DFT results

Formula, Space group, Case, Functional, Result
SrCd, -, "(110) film, about 11 Å thick, with Ca for the outermost Sr", DFT (PBEsol), density of states within about 0.2 eV of the Fermi energy 0.846 states/eV per atom
1T-PtSe2, -, -, DFT-LDA, density of states within about 0.2 eV of the Fermi energy 0.252 states/eV per atom; average Fermi velocity 4.813 10⁵ m/s
YB2, -, "(11-20) film, about 12 Å thick", r2SCAN meta-GGA, density of states within about 0.2 eV of the Fermi energy 0.346 states/eV per atom
NiCuIn, P3m1, "(11-20) surface, 8.4 Å film", DFT (PBE), density of states within about 0.2 eV of the Fermi energy 0.527 states/eV per atom